First-principles data

| compound | space group | method | remark | formation energy from the elements [eV atom⁻¹] |
|---|---|---|---|---|
| CdHg2S3 | Imm2 | r²SCAN | - | -0.42 |
| PdPS | P213 | GGA-PBEsol | - | -0.47 |
| UNI | P4/nmm | rVV10 | - | -1.61 |
| Pd8AgGa2 | C2/m | PET-OMAD-S (machine-learned potential) | - | -0.36 |
| Ta2NbW5 | P2/m | GGA-PBEsol | - | -0.07 |
| ZrNb2CN2 | P-3m1 | r²SCAN+SOC | doubtful: it includes the strain energy of another functional's geometry | -1.27 |
| CdBi2S4 | C2/m | MACE-MPA-0 (machine-learned potential) | - | -0.43 |
| La2RuSi | R3m | r²SCAN | - | -0.57 |